First-principles data

formula; system; functional; remark; result
intermediate in the aqueous cleavage of the Zn-O bond of Zn(OH)(H2O)2-OSn(OH)3 (a cluster model of an oxide of In, Ga, Zn or Sn, such as IGZO or ITO) by HF; "3 further explicit waters, etchant at 1 mol/L, a path on which the metal first binds the new group; at this point: with the bond whole and a new group other than water on the metal"; ωB97M-V/SMD//B3LYP-D4; -; bond order (Wiberg) of the new Zn–F linkage 0.13
Ir(111), with a quarter layer of O in fcc hollows (2×2); "band of the C-C stretch of CH bonded to two C and Ru (mixed with the bend of CH bonded to two C and Ru; the higher in wavenumber of 2 such; 4 modes per cell) at the reacting site after the step RuCp2 → C10H9Ru* + H* (RuCp2 dissociates at a C-H bond of a ring), 1.0 nm² surface cell"; DFT-PBEsol; "not checked against measurements; the product may have lower forms"; infrared band strength per cell for out-of-plane polarisation 2.3 km/mol